Calculations on CsCl-type RhAl(110) with an ordered adlayer of one H atom per primitive surface cell (primitive surface cell) with r²SCAN + Boltzmann transport (remark: this method missed its lab check on pure metals; the layer's order was imposed; the layer has no moiré or disorder to scatter from) yield a complement of the specularity parameter, 1 - p (0 for specular scattering) of 0.103, a thickness-normalized surface resistivity contribution, Δρ·t per surface, thick film, current-direction average of 2.90 μΩ cm nm, a resistivity size-effect coefficient per surface, Δρ × t, thick-film limit, transport along [001] of 1.44 μΩ cm nm and a resistivity size-effect coefficient per surface, Δρ × t, thick-film limit, transport along [1-10] of 4.42 μΩ cm nm.
With r²SCAN + Boltzmann transport, we obtain for SiO2-capped hcp Ru(10-10) with a thin, melt-quenched cap (coverage 39 atoms/nm², average of 2 configurations, top two substrate layers 0.78 Å apart as cut, 92 Å² surface cell) (remark: this method missed its lab check; a learned potential made the layer) a complement of the specularity parameter, 1 - p (0 for specular scattering) of 0.810, a thickness-normalized surface resistivity contribution, Δρ·t per surface, thick film, current-direction average of 5.48 μΩ cm nm, a resistivity size-effect coefficient per surface, Δρ × t, thick-film limit, transport along [1-210] of 7.16 μΩ cm nm and a resistivity size-effect coefficient per surface, Δρ × t, thick-film limit, transport along [0001] of 3.79 μΩ cm nm.
With PBEsol + Boltzmann transport, we obtain for Al/Zr-terminated D023 Al3Zr(001) with a flat, clean surface (termination with the outermost layer 2.16 Å above the (Al) layer beneath it, primitive surface unit cell) (remark: the same calculation in r2SCAN missed its lab check on pure metals) a complement of the specularity parameter, 1 - p (0 for specular scattering) of 0.054, a thickness-normalized surface resistivity contribution, Δρ·t per surface, thick film of 1.31 μΩ cm nm, a 1 - p, unrelaxed (0 for a specular surface) of 0.057 and a dρ/d(1/t) per surface in the thick-film limit for specularity parameter p = 0 of 24.36 μΩ cm nm.
Calculations on bcc W(110) roughened by a compact island of about half a monolayer of its own atoms (slab supercell with a 114 Å² surface area per side) with PBEsol with spin–orbit coupling + Boltzmann transport (remark: the same calculation in r2SCAN missed its lab check) yield a complement of the specularity parameter, 1 - p (0 for specular scattering) of 0.741, a thickness-normalized surface resistivity contribution, Δρ·t per surface, thick film, current-direction average of 11.68 μΩ cm nm, a resistivity size-effect coefficient per surface, Δρ × t, thick-film limit, transport along [001] of 13.92 μΩ cm nm and a resistivity size-effect coefficient per surface, Δρ × t, thick-film limit, transport along [1-10] of 9.44 μΩ cm nm.
With PBEsol + Boltzmann transport, we obtain for fcc Al(111) roughened by 0.25 monolayer of its own atoms on random lattice sites (mean of 2 samples, 111 Å² surface cell) (remark: the same calculation in r2SCAN missed its lab check) a complement of the specularity parameter, 1 - p (0 for specular scattering) of 0.764 and a thickness-normalized surface resistivity contribution, Δρ·t per surface, thick film of 6.82 μΩ cm nm.
Calculations on fcc Cu(111) under a thin melt-quenched Ta layer (layer of 26 atoms per nm², mean of 2 samples, 89 Å² surface cell) with r²SCAN + Boltzmann transport (remark: this method missed its lab check; a learned potential made the layer; so thin a layer can crystallize, which makes the result depend on the cell) yield a complement of the specularity parameter, 1 - p (0 for specular scattering) of 0.856 and a thickness-normalized surface resistivity contribution, Δρ·t per surface, thick film of 9.99 μΩ cm nm.
With PBEsol + Boltzmann transport, we obtain for MnP-type RhSi(010) roughened by a half-monolayer strip of its own atoms between two straight steps (steps about 12.8 Å apart, 142 Å² surface cell) (remark: the same calculation in r2SCAN missed its lab check on pure metals) a complement of the specularity parameter, 1 - p (0 for specular scattering) of 0.854, a thickness-normalized surface resistivity contribution, Δρ·t per surface, thick film, current-direction average of 163.71 μΩ cm nm, a Δρ·d per surface (thick-film limit, current along [100], parallel to the steps) of 277.17 μΩ cm nm and an excess resistivity–thickness product per surface in the thick-film limit, with current along [001] normal to the step edges of 49.78 μΩ cm nm.
Calculations on I4/mmm Pt2Si(112) with one adsorbed C atom per cell (slab supercell with a 137 Å² surface area per side) with PBEsol with spin–orbit coupling + Boltzmann transport (remark: the same calculation in r2SCAN missed its lab check on pure metals) yield a complement of the specularity parameter, 1 - p (0 for specular scattering) of 0.840, a thickness-normalized surface resistivity contribution, Δρ·t per surface, thick film, current-direction average of 26.16 μΩ cm nm, a resistivity size-effect coefficient per surface, Δρ × t, thick-film limit, transport along [11-1] of 22.45 μΩ cm nm, a resistivity size-effect coefficient per surface, Δρ × t, thick-film limit, transport along [1-10] of 29.88 μΩ cm nm, a per-defect diffuse scattering cross section of 3.7 Å² and a Δ(ρt) relative to the clean surface, per defect per nm² of 1.15 μΩ cm nm.
Calculations on hcp Ru(0001) roughened by 0.5 monolayer of its own atoms on random lattice sites (mean of 2 samples, 101 Å² surface cell) with r²SCAN + Boltzmann transport (remark: this method missed its lab check) yield a complement of the specularity parameter, 1 - p (0 for specular scattering) of 0.782 and a thickness-normalized surface resistivity contribution, Δρ·t per surface, thick film of 5.60 μΩ cm nm.
With LAK + Boltzmann transport, we obtain for Al-terminated θ-CuAl2(100) roughened by a half-monolayer strip of its own atoms between two straight steps (cut with its top layer 1.09 Å above the next (Al) layer, steps about 12.0 Å apart, 115 Å² surface cell) (remark: the same calculation in r2SCAN missed its lab check on pure metals; the bare face reconstructs in this cell) a complement of the specularity parameter, 1 - p (0 for specular scattering) of 0.805, a thickness-normalized surface resistivity contribution, Δρ·t per surface, thick film, current-direction average of 11.98 μΩ cm nm, a Δρ·d per surface (thick-film limit, current along [001], parallel to the steps) of 9.68 μΩ cm nm and an excess resistivity–thickness product per surface in the thick-film limit, with current along [010] normal to the step edges of 14.27 μΩ cm nm.
Calculations on Pnma Rh2Si(010) with one adsorbed O atom per cell (slab supercell with a 80 Å² surface area per side) with PBEsol + Boltzmann transport (remark: the same calculation in r2SCAN missed its lab check on pure metals; a wider cell would probably scatter more) yield a complement of the specularity parameter, 1 - p (0 for specular scattering) of 0.650, a thickness-normalized surface resistivity contribution, Δρ·t per surface, thick film, current-direction average of 14.77 μΩ cm nm, a resistivity size-effect coefficient per surface, Δρ × t, thick-film limit, transport along [100] of 19.97 μΩ cm nm, a resistivity size-effect coefficient per surface, Δρ × t, thick-film limit, transport along [001] of 9.59 μΩ cm nm, a per-defect diffuse scattering cross section of 17.4 Å² and a Δ(ρt) relative to the clean surface, per defect per nm² of 3.95 μΩ cm nm.
Calculations on fcc Ir(111) with one surface Ir vacancy per cell (102 Å² surface cell) with PBEsol + Boltzmann transport (remark: the same calculation in r2SCAN missed its lab check) yield a complement of the specularity parameter, 1 - p (0 for specular scattering) of 0.703, a thickness-normalized surface resistivity contribution, Δρ·t per surface, thick film of 4.13 μΩ cm nm, a per-defect diffuse scattering cross section of 17.1 Å² and a Δ(ρt) relative to the clean surface, per defect per nm² of 1.00 μΩ cm nm.
Calculations on Al-terminated C15 Al2Lu(100) with a flat, clean surface (primitive surface cell) with r²SCAN + Boltzmann transport (remark: this method missed its lab check on pure metals) yield a complement of the specularity parameter, 1 - p (0 for specular scattering) of 0.349, a thickness-normalized surface resistivity contribution, Δρ·t per surface, thick film, current-direction average of 8.51 μΩ cm nm, a surface-induced resistivity increment times thickness, Δρ_s·d, per surface (thick film, transport along the lower-resistivity of two orthogonal surface axes) of 7.84 μΩ cm nm, a per-surface coefficient of the 1/d term in the resistivity of a thick film of thickness d, along the more resistive of two perpendicular in-plane axes of 9.20 μΩ cm nm, a 1 - p, unrelaxed (0 for a specular surface) of 0.362 and a dρ/d(1/t) per surface in the thick-film limit for specularity parameter p = 0 of 24.40 μΩ cm nm.
With LAK + Boltzmann transport, we obtain for hcp Ru(0001) roughened by 0.5 monolayer of its own atoms on random lattice sites and then under a thin melt-quenched RuO2 layer (overlayer of 41 atoms/nm², configurational average (n = 2), 101 Å² surface supercell) (remark: the same calculation in r2SCAN missed its lab check; a learned potential made the layer) a complement of the specularity parameter, 1 - p (0 for specular scattering) of 0.786 and a thickness-normalized surface resistivity contribution, Δρ·t per surface, thick film of 5.63 μΩ cm nm.
Calculations on bcc Mo(110) roughened by 0.75 monolayer of its own atoms on random lattice sites (sample-averaged (N = 2), 112 Å² surface area per cell) with LAK + Boltzmann transport (remark: the same calculation in r2SCAN missed its lab check) yield a complement of the specularity parameter, 1 - p (0 for specular scattering) of 0.669, a thickness-normalized surface resistivity contribution, Δρ·t per surface, thick film, current-direction average of 7.28 μΩ cm nm, a resistivity size-effect coefficient per surface, Δρ × t, thick-film limit, transport along [001] of 8.81 μΩ cm nm and a resistivity size-effect coefficient per surface, Δρ × t, thick-film limit, transport along [1-10] of 5.76 μΩ cm nm.
Calculations on C54 TiSi2(001) roughened by 0.5 monolayer of its own atoms on random lattice sites (mean of 2 samples, 157 Å² surface cell, with a the shortest axis and c the longest) with PBEsol + Boltzmann transport (remark: the same calculation in r2SCAN missed its lab check on pure metals; the bare face reconstructs in this cell) yield a complement of the specularity parameter, 1 - p (0 for specular scattering) of 0.776, a thickness-normalized surface resistivity contribution, Δρ·t per surface, thick film, current-direction average of 12.79 μΩ cm nm, a resistivity size-effect coefficient per surface, Δρ × t, thick-film limit, transport along [100] of 14.86 μΩ cm nm and a resistivity size-effect coefficient per surface, Δρ × t, thick-film limit, transport along [010] of 10.72 μΩ cm nm.
Calculations on CsCl-type RuAl(110) roughened by a half-monolayer strip of its own atoms between two straight steps (step edges separated by terraces of approximately 12.7 Å, cell area in the surface plane 76 Å²) with r²SCAN + Boltzmann transport (remark: this method missed its lab check on pure metals) yield a complement of the specularity parameter, 1 - p (0 for specular scattering) of 0.640, a thickness-normalized surface resistivity contribution, Δρ·t per surface, thick film, current-direction average of 6.98 μΩ cm nm, a Δρ·d per surface (thick-film limit, current along [001], parallel to the steps) of 1.24 μΩ cm nm and an excess resistivity–thickness product per surface in the thick-film limit, with current along [1-10] normal to the step edges of 12.76 μΩ cm nm.
Calculations on thin melt-quenched Ru film on fcc Rh(111) (overlayer of 32 atoms/nm², configurational average (n = 2), 100 Å² surface supercell) with LAK + Boltzmann transport (remark: the same calculation in r2SCAN missed its lab check; a learned potential made the layer; so thin a layer can crystallize, which makes the result depend on the cell) yield a complement of the specularity parameter, 1 - p (0 for specular scattering) of 0.582 and a thickness-normalized surface resistivity contribution, Δρ·t per surface, thick film of 3.01 μΩ cm nm.
With LAK + Boltzmann transport, we obtain for fcc Rh(100) roughened by 0.5 monolayer of its own atoms on random lattice sites (mean of 2 samples, 116 Å² surface cell) (remark: the same calculation in r2SCAN missed its lab check) a complement of the specularity parameter, 1 - p (0 for specular scattering) of 0.887 and a thickness-normalized surface resistivity contribution, Δρ·t per surface, thick film of 5.85 μΩ cm nm.
Calculations on Si-terminated fluorite NiSi2(111) under a thin melt-quenched Ru layer (layer of 30 atoms per nm², mean of 2 samples, cut with its top layer 0.78 Å above the next (Ni) layer, 151 Å² surface cell) with LAK + Boltzmann transport (remark: the same calculation in r2SCAN missed its lab check on pure metals; a learned potential made the layer; so thin a layer can crystallize, which makes the result depend on the cell) yield a complement of the specularity parameter, 1 - p (0 for specular scattering) of 0.727 and a thickness-normalized surface resistivity contribution, Δρ·t per surface, thick film of 22.79 μΩ cm nm.
With LAK + Boltzmann transport, we obtain for bare, flat fcc Cu(511) surface (smallest surface unit cell) (remark: the same calculation in r2SCAN missed its lab check) a complement of the specularity parameter, 1 - p (0 for specular scattering) of 0.512, a thickness-normalized surface resistivity contribution, Δρ·t per surface, thick film, current-direction average of 6.14 μΩ cm nm, a resistivity size-effect coefficient per surface, Δρ × t, thick-film limit, transport along [01-1] of 4.09 μΩ cm nm, a resistivity size-effect coefficient per surface, Δρ × t, thick-film limit, transport along [2-5-5] of 8.18 μΩ cm nm, a 1 - p, unrelaxed (0 for a specular surface) of 0.524 and a dρ/d(1/t) per surface in the thick-film limit for specularity parameter p = 0 of 11.99 μΩ cm nm.
With PBEsol + Boltzmann transport, we obtain for Pd-terminated Fe2P-type Pd2Si(11-20) with a flat, clean surface (cut with its top layer 0.69 Å above the next (Si) layer, primitive surface cell) (remark: the same calculation in r2SCAN missed its lab check on pure metals) a complement of the specularity parameter, 1 - p (0 for specular scattering) of 0.251, a thickness-normalized surface resistivity contribution, Δρ·t per surface, thick film, current-direction average of 8.34 μΩ cm nm, a resistivity size-effect coefficient per surface, Δρ × t, thick-film limit, transport along [0001] of 6.49 μΩ cm nm, a resistivity size-effect coefficient per surface, Δρ × t, thick-film limit, transport along [1-100] of 10.19 μΩ cm nm, a 1 - p, unrelaxed (0 for a specular surface) of 0.258 and a dρ/d(1/t) per surface in the thick-film limit for specularity parameter p = 0 of 33.28 μΩ cm nm.
With r²SCAN + Boltzmann transport, we obtain for CsCl-type IrAl(110) with an ordered adlayer of one O atom per primitive surface cell (smallest surface unit cell) (remark: this method missed its lab check on pure metals; the layer's order was imposed; the layer has no moiré or disorder to scatter from) a complement of the specularity parameter, 1 - p (0 for specular scattering) of 0.364, a thickness-normalized surface resistivity contribution, Δρ·t per surface, thick film, current-direction average of 15.82 μΩ cm nm, a resistivity size-effect coefficient per surface, Δρ × t, thick-film limit, transport along [001] of 1.40 μΩ cm nm and a resistivity size-effect coefficient per surface, Δρ × t, thick-film limit, transport along [1-10] of 29.84 μΩ cm nm.
With PBEsol + Boltzmann transport, we obtain for D019 Al3Y(0001) roughened by 0.5 monolayer of its own atoms on random lattice sites (sample-averaged (N = 2), 137 Å² surface area per cell) (remark: the same calculation in r2SCAN missed its lab check on pure metals) a complement of the specularity parameter, 1 - p (0 for specular scattering) of 0.722 and a thickness-normalized surface resistivity contribution, Δρ·t per surface, thick film of 43.99 μΩ cm nm.
With PBEsol + Boltzmann transport, we obtain for F adatom on Si-terminated CoSi2(100) (fluorite structure), one per surface cell (slab supercell with a 113 Å² surface area per side) (remark: the same calculation in r2SCAN missed its lab check on pure metals; the bare face reconstructs in this cell) a complement of the specularity parameter, 1 - p (0 for specular scattering) of 0.662, a thickness-normalized surface resistivity contribution, Δρ·t per surface, thick film of 10.94 μΩ cm nm, a per-defect diffuse scattering cross section of 3.0 Å² and a Δ(ρt) relative to the clean surface, per defect per nm² of 0.49 μΩ cm nm.
Calculations on Al-terminated D022 Al3Hf(001) with a flat, clean surface (primitive surface cell) with PBEsol with spin–orbit coupling + Boltzmann transport (remark: the same calculation in r2SCAN missed its lab check on pure metals) yield a complement of the specularity parameter, 1 - p (0 for specular scattering) of 0.216, a thickness-normalized surface resistivity contribution, Δρ·t per surface, thick film of 5.77 μΩ cm nm, a 1 - p, unrelaxed (0 for a specular surface) of 0.205 and a dρ/d(1/t) per surface in the thick-film limit for specularity parameter p = 0 of 26.74 μΩ cm nm.
Calculations on L12 Al3Li(111) with 16.2 O atoms per nm², deposited at random and annealed (sample-averaged (N = 2), 111 Å² surface area per cell) with LAK + Boltzmann transport (remark: the same calculation in r2SCAN missed its lab check on pure metals) yield a complement of the specularity parameter, 1 - p (0 for specular scattering) of 0.897 and a thickness-normalized surface resistivity contribution, Δρ·t per surface, thick film of 13.23 μΩ cm nm.
Calculations on Al-terminated CsCl-type NiAl(111) with 15.6 O atoms per nm², deposited at random and annealed (sample-averaged (N = 2), 128 Å² surface area per cell) with PBEsol + Boltzmann transport (remark: the same calculation in r2SCAN missed its lab check on pure metals) yield a complement of the specularity parameter, 1 - p (0 for specular scattering) of 0.819 and a thickness-normalized surface resistivity contribution, Δρ·t per surface, thick film of 12.82 μΩ cm nm.
Calculations on (010) face of MnP-type NiSi with an isolated Al adatom in each surface cell (slab supercell with a 114 Å² surface area per side) with LAK + Boltzmann transport (remark: the same calculation in r2SCAN missed its lab check on pure metals) yield a complement of the specularity parameter, 1 - p (0 for specular scattering) of 0.746, a thickness-normalized surface resistivity contribution, Δρ·t per surface, thick film, current-direction average of 16.23 μΩ cm nm, a resistivity size-effect coefficient per surface, Δρ × t, thick-film limit, transport along [100] of 12.84 μΩ cm nm, a resistivity size-effect coefficient per surface, Δρ × t, thick-film limit, transport along [001] of 19.63 μΩ cm nm, a per-defect diffuse scattering cross section of 39.5 Å² and a Δ(ρt) relative to the clean surface, per defect per nm² of 8.59 μΩ cm nm.
Calculations on Al-terminated θ-CuAl2(001) under a thin melt-quenched SiO2 layer (overlayer of 40 atoms/nm², configurational average (n = 2), 144 Å² surface supercell) with LAK + Boltzmann transport (remark: the same calculation in r2SCAN missed its lab check on pure metals; a learned potential made the layer) yield a complement of the specularity parameter, 1 - p (0 for specular scattering) of 0.779 and a thickness-normalized surface resistivity contribution, Δρ·t per surface, thick film of 15.76 μΩ cm nm.
With r²SCAN + Boltzmann transport, we obtain for Si-terminated fluorite NiSi2(111) under a monolayer of hexagonal BN (cut with its top layer 0.78 Å above the next (Ni) layer, 151 Å² surface cell) (remark: this method missed its lab check on pure metals) a complement of the specularity parameter, 1 - p (0 for specular scattering) of 0.495 and a thickness-normalized surface resistivity contribution, Δρ·t per surface, thick film of 15.02 μΩ cm nm.
Calculations on hcp Ru(10-10) under a thin melt-quenched Ta layer (coverage 26 atoms/nm², average of 2 configurations, top two substrate layers 0.78 Å apart as cut, 92 Å² surface cell) with PBEsol + Boltzmann transport (remark: the same calculation in r2SCAN missed its lab check; a learned potential made the layer; so thin a layer can crystallize, which makes the result depend on the cell; the samples are probably one ordered structure) yield a complement of the specularity parameter, 1 - p (0 for specular scattering) of 0.471, a thickness-normalized surface resistivity contribution, Δρ·t per surface, thick film, current-direction average of 3.19 μΩ cm nm, a resistivity size-effect coefficient per surface, Δρ × t, thick-film limit, transport along [1-210] of 3.85 μΩ cm nm and a resistivity size-effect coefficient per surface, Δρ × t, thick-film limit, transport along [0001] of 2.53 μΩ cm nm.